r²SCAN predicts that BeSe (space group F-43m) (in shear on (111) along [1-10], other stresses relaxed) has a separation of the beryllium–selenium neighbours most extended by the load when sheared to 17.5% strain of 2.274 Å, a separation of the beryllium–selenium neighbours most extended by the load when sheared to 21% strain of 2.289 Å, a separation of the beryllium–selenium neighbours most extended by the load when sheared to 24.5% strain of 2.306 Å, a separation of the beryllium–selenium neighbours most extended by the load when sheared to 28% strain of 2.327 Å, a separation of the beryllium–selenium neighbours most extended by the load when sheared to 31.5% strain of 2.351 Å and a separation of the beryllium–selenium neighbours most extended by the load when sheared to 35% strain of 2.383 Å.